Simulation summary

Formula & Symmetry & System & Functional & Result & measured \\
\hline
MgAg$_3$ & Pmmn, #59 & - & DFT (r2SCAN) & bulk modulus 89 GPa & - \\
wurtzite CdS & P6$_3$mc, #186 & - & hybrid DFT (HSE06) & calculated least direct gap 2.23 eV & band gap = 2.42 eV (wurtzite, at Γ) \\
TlLaSe$_2$ & R-3m, #166 & (0001)-oriented surface & DFT (r2SCAN) & ionization potential 4.61 eV & - \\
ordered Mg$_{0.5}$Zn$_{0.5}$O & Pna2$_1$, #33 & bands: r2scan, direction: fastest, kelvin: 300, field: 300, length: 50 & Monte Carlo on r²SCAN's valleys & drift velocity of electrons at 300 kV/cm 2.04 10⁷ cm/s; mean energy of electrons at 300 kV/cm 0.167 eV; mean velocity of electrons over their first 50 nm at 300 kV/cm 1.92 10⁷ cm/s; electron mobility along the field by Monte Carlo 330 cm²/(V s) & - \\
MgRhIn$_2$ & Fm-3m, #225 & - & DFT (r2SCAN) & net magnetic moment 0.00 μB per atom & - \\
Cu$_2$CdSiTe$_2$Se$_2$ & Fmm2, #42 & - & r²SCAN+rVV10 & net magnetic moment 0.00 μB per atom & - \\
CoZn & Pm-3m & no spin & DFT (r2SCAN) & volume 11.4 Å³ per atom & - \\
spinel LiTi2O4 & Fd-3m & - & DFT (r2SCAN) & resistivity times mean free path 27.5 10⁻¹⁶ Ω m²; resistivity times mean free path, along the best axis 27.5 10⁻¹⁶ Ω m²; resistivity times mean free path, along the worst axis 27.5 10⁻¹⁶ Ω m²; spin polarisation of the current, negative for the minority spin 7 % & - \\
CsNdCuTe3 & Cmcm & - & optB86b-vdW & formation energy -0.94 eV per atom & - \\
ordered W$_{0.5}$Mo$_{0.5}$B$_2$ & R3m, #160 & - & DFT (r2SCAN) & shear modulus 240 GPa; Young's modulus 577 GPa & - \\
SiC & Pbam, #55 & - & DFT (r2SCAN) & bulk modulus 219 GPa & SiC (phase not stated): bulk modulus = 230.2 GPa (Birch-Murnaghan fit to 68.4 GPa with K0' = 4, diamond anvil cell compression) \\
CoZnIn$_2$ & P4$_2$/mnm, #136 & - & DFT (r2SCAN) & net magnetic moment 0.00 μB per atom & - \\